DFT results

At the rev-vdW-DF2 level, a ZrSSe (Se-Zr-S from the bottom) on HfSe2 bilayer in AbC BcA stacking (stacking sequence read from the bottom up, capital letters denote anions, lattice-matched by strain) (remark: not checked against measurements; sensitive to the choice of valence shells) shows an E_rel (reference: AbC AbC stacking) of 34.34 meV per unit cell and a spacing of the atomic planes bounding the van der Waals gap of 3.179 Å. According to r2SCAN+rVV10, the PtSSe/PtSe2 heterobilayer (PtSSe on top, S-Pt-Se from the bottom) with the top layer slid 7/12 of the long cell diagonal from AbC CaB stacking (upper-case anion and lower-case cation sites, lettered from below, strained to a common lattice, AbC AbC located at 1/3) (remark: not checked against measurements) has an E_rel (reference: AbC AbC stacking) of 38.80 meV per unit cell, a spacing of the atomic planes bounding the van der Waals gap of 3.101 Å and a potential step (top vacuum minus bottom vacuum) of 556.9 mV. At the optB86b-vdW level, a parallel bilayer of MgI2 midway between AbC AbC and AbC BcA stacking (bottom-up stacking notation, uppercase anions) (remark: not checked against measurements; sensitive to the choice of valence shells) shows an E_rel (reference: AbC AbC stacking) of 16.70 meV per unit cell and a spacing of the atomic planes bounding the van der Waals gap of 3.635 Å. At the rev-vdW-DF2 level, a two-layer HfSSe on HfSe2 heterostructure in the AbC CaB stacking, with S-Hf-Se sequence from the bottom in the top layer (stacking sequence read from the bottom up, capital letters denote anions, lattice-matched by strain) (remark: not checked against measurements; sensitive to the choice of valence shells) shows an E_rel (reference: AbC AbC stacking) of 79.73 meV per unit cell and a spacing of the atomic planes bounding the van der Waals gap of 3.563 Å. At the DFT (LDA) level, a SnSSe (S-Sn-Se from the bottom) on HfSe2 bilayer in AbC BcA stacking (stacking sequence read from the bottom up, capital letters denote anions, lattice-matched by strain) (remark: not checked against measurements; rough, as the gap is nearly or fully closed) shows an E_rel (reference: AbC AbC stacking) of 32.90 meV per unit cell, a spacing of the atomic planes bounding the van der Waals gap of 2.937 Å, a potential step (top vacuum minus bottom vacuum) of 129.8 mV, an ω_shear (rigid layers) of 12.1 1/cm and an interlayer breathing mode of rigid layers of 29.8 1/cm. At the r2SCAN+rVV10 level, a bilayer of BiTeCl (Cl-Bi-Te from the bottom) on BiTeCl (Te-Bi-Cl from the bottom) midway between AbC AbC and AbC BcA stacking (bottom-up stacking notation, uppercase anions) (remark: not checked against measurements) shows an E_rel (reference: AbC AbC stacking) of 17.19 meV per unit cell and a spacing of the atomic planes bounding the van der Waals gap of 2.890 Å. At the r2SCAN+rVV10 level, a bilayer of HfSSe (Se-Hf-S from the bottom) on HfSSe (S-Hf-Se from the bottom) with its upper layer shifted 5/6 of the cell's long diagonal from AbC CaB stacking (site labels read bottom to top with capitals for anions, AbC AbC stacking at 1/3) (remark: not checked against measurements) shows an E_rel (reference: AbC AbC stacking) of 53.91 meV per unit cell and a spacing of the atomic planes bounding the van der Waals gap of 3.517 Å. According to optB86b-vdW, a bilayer of PtSSe (S-Pt-Se from the bottom) on PtS2 midway between AbC AbC and AbC BcA stacking (sites lettered from the bottom, anions in capitals, strained to a common lattice) (remark: not checked against measurements; sensitive to the choice of valence shells) has an E_rel (reference: AbC AbC stacking) of 64.90 meV per unit cell and a spacing of the atomic planes bounding the van der Waals gap of 2.943 Å.